Simulation summary

## hydroxylated α-Al2O3(0001) (15.3 bridging OH/nm²), O atom (in C2H6AlO; bonded to C and Al; accepting an H bond from O) of the adsorbed product of the step O-AlMe2* + H2O2 → O-AlMe(OMe)* + H2O (earlier: AlMe3 monomer binds at O-H and loses Me as CH4), adsorbed at a surface density of 0.73 × 10¹⁴ per cm²
PBEsol ΔSCF on r2SCAN+rVV10 geometries results
remark: not checked against measurements; the product may have lower forms
core-level O 1s binding-energy shift (relative to O bonded to H and O in gaseous H2O2): -5.40 eV

## AlN, aluminum vacancy neighboring a carbon atom occupying a nitrogen lattice site, total magnetization (μB): 0 for q = -2, 1 for q = -3, metastable minimum for q = -2
HISS results
remark: the pair isn't bound at some charges; such values missed their lab check
relaxation energy (charge -2, from the geometry of charge -3): 0.73 eV
Huang Rhys factor (charge -2, from the geometry of charge -3): 12
effective phonon energy (charge -2, along the -2/-3 configuration coordinate): 51 meV
relaxation energy (charge -3, from the geometry of charge -2): 0.75 eV
Huang Rhys factor (charge -3, from the geometry of charge -2): 12
effective phonon energy (charge -3, along the -2/-3 configuration coordinate): 52 meV

## amorphous HfO2 on an amorphous InGaZn4O7 substrate, Zn atom (bonded to 3 O at 1.97 to 2.06 Å and 1 Zn at 2.79 Å; 1.8 Å from the defect's centre; 5.6 Å into the amorphous InGaZn4O7 from the interface) at an O vacancy (charge 0; 5.5 Å into the amorphous InGaZn4O7 from the interface) in a stack
HSE06 ΔSCF results
remark: atoms' shifts narrowly missed their lab check; one small model of the interface
core-level Zn 2p binding-energy shift (relative to the same atom without the defect): 0.04 eV

## GaP, yttrium atom occupying a gallium lattice site, charge 0, atom: P with 3 Ga at 2.34 Å and 1 Y at 2.63 Å, 2.6 Å from the defect
DFT (r2SCAN) results
Bader charge of P (ground state): -1.06 e
change in the Bader charge of P (from the perfect crystal): -0.26 e

## additional O atom adsorbed on the Si-terminated (110) surface of Mo3Si carrying 14.8 preadsorbed O per nm², 1.35 nm² of surface per periodic cell
RPBE//rev-vdW-DF2 results
remark: the same calculation in rev-vdW-DF2 missed its lab check on clean surfaces; the surface itself rearranges; the layer rearranges into a higher form than its reference, and a lower one may exist; the layer has a lower arrangement that the search missed
formation energy (against H2O(g) and H2(g)): 0.00 eV
change in adsorption energy from the clean surface (positive if weaker): 0.26 eV

## InAs, aluminum in an interstitial position, +3 charge state, 1 × 10²⁰ defects per cm³, excluding phonon scattering by free carriers
HSE06 (partly with r2SCAN force constants) + T-matrix and Boltzmann transport results
remark: the same calculation in r2SCAN missed its lab check on dopants that give free carriers; the defect's scattering is probably a little low
mean phonon-defect scattering rate from the force-constant change alone (0.5 THz): 0.031 ns⁻¹
mean phonon-defect scattering rate from the force-constant change alone (1 THz): 2.3 ns⁻¹
mean phonon-defect scattering rate from the force-constant change alone (1.5 THz): 75 ns⁻¹
mean phonon-defect scattering rate from the force-constant change alone (2 THz): 66 ns⁻¹

## nickel at the coincidence interface joining the (111) face of copper to the tantalum-terminated (0001) face of trigonal Ta2N, solute coverage 1 atom per 0.72 nm², 13:9 coincidence cell, 13.9° rotation, Ta2N strained -1.2% and -1.2%
DFT (r2SCAN) results
remark: not checked against measurements; an idealized interface, with no sites tried inside the Ta2N; the conductor would break within itself first
free-surface segregation energy from a substitutional site in bulk Cu (negative if bound) (solute on the Cu fracture surface): 0.03 eV

## GaN, boron atom occupying a gallium lattice site neighboring an arsenic atom occupying a nitrogen lattice site, charge +1, Cs symmetry, local vibrational mode: the 6th highest of 7, in a phonon gap
DFT (r2SCAN) results
remark: its lab check passed, but had no case like this
isotope shift of the harmonic wavenumber (¹⁰B in place of ¹¹B at the defect's B): 4.1 cm-1

## N_O near the a-Al2O3/a-InGaZnO4 interface, a-InGaZnO4 side, 0.6 Å from interface 2, local coordination 1 Al + 1 Ga + 1 In
DFT (r2SCAN) results
remark: one site in one model; one charge is only metastable; the glass itself may hold the carrier; the same calculation in HSE06 missed its lab check
transition level above valence band of amorphous InGaZnO4 (0/-1): 1.53 eV

## free sheet of graphene, one impact of a neutral 50 eV Ar atom, normal incidence, impact parameters 1.10 Å and 1.11 Å to two topmost C atoms, T = 0 K
r2SCAN molecular dynamics results
remark: not checked against measurements; one trajectory, not a mean
kinetic energy of the reflected Ar: 1.55 eV
share of its energy that the reflected Ar keeps: 3.1 %
exit angle of the reflected Ar (from the normal): 35 degrees
scattering angle of the reflected Ar (from its incident direction): 145 degrees

## amorphous In-Ga-Zn-O (In:Ga:Zn = 1:2:1), Zn atom (bonded to 4 O; 2.51 Å from the defect) at interstitial H (charge +1; as a hydroxyl; nearest metals Ga at 2.5 Å, Zn at 2.5 Å, Zn at 2.6 Å, In at 2.8 Å and Ga at 3.0 Å)
DFT (r2SCAN) results
remark: such values missed their lab check; a learned potential made the glass
quadrupole coupling C_Q of ⁶⁷Zn: 21.4 MHz
field-gradient asymmetry η: 0.57

## the gas-phase protolysis HfI4 + CH3CH2OH → Hf(CH3CH2O)I3 + HI
ωB97X-D3(BJ) results
reaction entropy at 298 K and 1 bar: 3.6 J/(mol K)
zero-point contribution to the reaction enthalpy: -12.6 kJ/mol

## amorphous InGaZnO4 with a surface OH density of 6.9 nm⁻², band of the Al-O stretch of OH bonded to Al and In (2 modes per cell) at the reacting site before the step O-H* + O-AlMe2* → (O)2AlMe* + CH4 (earlier: AlMe3 monomer binds at O-H and loses Me as CH4), cell covering 1.2 square nanometres
rev-vdW-DF2 results
remark: such values missed their lab check in r2SCAN+rVV10; one small patch, and a learned potential made the glass
harmonic wavenumber (intensity-weighted mean): 499 cm-1

## amorphous indium-gallium oxide (1:1 In:Ga), O atom (bonded to 1 In and 3 Ga; 3.16 Å from the defect) at an O vacancy (charge 0; the missing O was bonded to 3 In and 1 Ga; nearest metals Ga at 1.6 Å, In at 2.1 Å, In at 2.3 Å, In at 2.6 Å and In at 3.2 Å)
DFT (r2SCAN) results
remark: such values missed their lab check; a learned potential made the glass
quadrupole coupling C_Q of ¹⁷O: -1.69 MHz
field-gradient asymmetry η: 0.42

## vapor-phase ligand metathesis of SiH(CH2CH3)2(CH3) with Zn(C2H5)2 giving SiH(CH2CH3)3 and Zn(C2H5)(CH3)
transition-state theory with Eckart tunneling on ωB97M-V//ωB97X-D3(BJ) results
remark: not checked against measurements
log10 of the rate constant in cm³ molecule⁻¹ s⁻¹ (100 °C, high-pressure limit): -42.6
log10 of the rate constant in cm³ molecule⁻¹ s⁻¹ (200 °C, high-pressure limit): -37.1
log10 of the rate constant in cm³ molecule⁻¹ s⁻¹ (300 °C, high-pressure limit): -33.6
log10 of the rate constant in cm³ molecule⁻¹ s⁻¹ (400 °C, high-pressure limit): -31.1

## amorphous indium-zinc oxide (2:1 In:Zn), O atom (neighbours In at 2.12 Å (which has 5 O), In at 2.13 Å (5 O), In at 2.42 Å (5 O), In at 2.49 Å (6 O); 2.44 Å from the defect) at an O vacancy (charge +2; the missing O was bonded to 4 In; nearest metals In at 2.4 Å, In at 2.4 Å, In at 2.7 Å, In at 2.9 Å and Zn at 3.6 Å)
HSE06 ΔSCF on r2SCAN geometries results
remark: not checked against measurements; a learned potential made the glass; without the cell's charged background, about 0.2 eV higher per unit of positive charge
core-level O 1s binding-energy shift (relative to its element's mean in the defect-free film): 0.06 eV